DFT results

When the reaction Ru(EtCp)2 → Ru(EtCp)* + EtCp* (Ru(EtCp)2 = bis(ethylcyclopentadienyl)ruthenium) on aminated monoclinic HfO2(001), with 3.8 bridging NH2 and 3.8 bridging OH per nm² (1.06 nm² cell) is calculated with r2SCAN+rVV10 (remark: not checked against measurements; the slab has a lower form), the reaction energy (from the separated reactants to the adsorbed products, with the surface annealed) is 1.92 eV.